Computed values

Ta$_2$NbC$_3$ in I4/mmm, tetragonal was studied in DFT (PBEsol), where its density of states within about 0.4 eV of the Fermi energy equals 0.306 states/eV per atom and its ΔE vs. Cmcm order equals -1.325 meV atom⁻¹.
Within DFT (r2SCAN), Sc$_3$GaO$_6$ in R3, rhombohedral is found to have a volume of 11.2 Å³ per atom.